{"compound": "ScInRb₂S₄", "space_group": "P2/m, monoclinic", "method": "MACE-MPA-0 (machine-learned potential)", "shear modulus (VRH average) [GPa]": 22.65, "isotropic Young's modulus in the Voigt–Reuss–Hill (VRH) scheme [GPa]": 57.83, "ν_H": 0.277, "polycrystalline longitudinal sound velocity [km s⁻¹]": 4.425, "v_t (polycrystal) [km s⁻¹]": 2.459, "elastic Debye temperature θ_D [K]": 277.2}
{"compound": "NbRhCo4", "space_group": "F-43m", "method": "PET-OMat-S (machine-learned potential)", "shear modulus (VRH average) [GPa]": 85.23, "isotropic Young's modulus in the Voigt–Reuss–Hill (VRH) scheme [GPa]": 223.4, "elastic tensor component C11 [GPa]": 307.9, "elastic tensor component C12 [GPa]": 140.7, "elastic tensor component C44 [GPa]": 86.36, "ν_H": 0.310}